Task: estimate the r2SCAN meta-GGA result for titanium monophosphide [P6₃/mmc, no. 194].
Answer: volume 15.5 Å³ per atom